When CuI (F-43m) (in shear on (111) along [1-10], other stresses relaxed) is calculated with DFT (r2SCAN), the separation of the copper–iodine neighbours most extended by the load when sheared to 0% strain is 2.604 Å, the separation of the copper–iodine neighbours most extended by the load when sheared to 1.4% strain is 2.606 Å, the separation of the copper–iodine neighbours most extended by the load when sheared to 3.5% strain is 2.605 Å, the separation of the copper–iodine neighbours most extended by the load when sheared to 7% strain is 2.608 Å, the separation of the copper–iodine neighbours most extended by the load when sheared to 10.5% strain is 2.612 Å and the separation of the copper–iodine neighbours most extended by the load when sheared to 14% strain is 2.618 Å.